Within MACE-MPA-0 (machine-learned potential), orthorhombic VMnIrNi (Pmmm) (-2% uniaxial strain along [100]) is found to have a lowest optical phonon at the zone centre (negative if imaginary) of 142.8 cm⁻¹.
hexagonal PbGe (P6<sub>3</sub>mc) (on the lattice of SnGe) was studied in LDA, where its density of states within about 0.2 eV of the Fermi level equals 0.067 states/eV per atom.
Within PBEsol+SOC, rhombohedral La<sub>2</sub>Rh<sub>3</sub>Ni (R-3m) is found to have a density of states within about 0.4 eV of the Fermi level of 0.631 states/eV per atom.
monoclinic Ca<sub>4</sub>Sn<sub>2</sub>Se<sub>7</sub>S (Pm) was studied in PBEsol, where its bulk modulus equals 50 GPa.
Within mBEEF, Nd2O3 (C2/m) is found to have a net magnetic moment of 0.00 μB/atom.
monoclinic In<sub>3</sub>AlSbP<sub>3</sub> (Pm) was studied in TASK, where its mean electron effective mass equals 0.20 m_e.
monoclinic K<sub>2</sub>Cd<sub>2</sub>OSe<sub>2</sub> (C2/m) (+3% biaxial strain in the (010) plane) was studied in PBEsol (remark: without LO-TO splitting), where its highest zone-center phonon frequency equals 533 cm-1.
ZrGe2C3 (Imm2) (on the lattice of ZrSi2C3) was studied in HSE06, where its computed band gap equals 1.35 eV.
tetragonal TiAl<sub>3</sub> (P4/mmm) was studied in r2SCAN, where its resistivity times mean free path, ρλ (in the basal plane) equals 9.924 10⁻¹⁶ Ω m² and its resistivity times mean free path, ρλ (along c) equals 8.991 10⁻¹⁶ Ω m².
tetragonal SrMg<sub>2</sub>PtZn (I4mm) was studied in r2SCAN+SOC, where its computed band gap equals 0.00 eV.
ZrSn2S3Se3 (P3m1) was studied in vdW-DF (remark: doubtful: the gap is so narrow that the bands may be inverted), where its mean electron effective mass equals 0.50 m_e.
Within HSE06, tetragonal Hf<sub>4</sub>AlPb (I422) is found to have a formation energy of -0.22 eV/atom.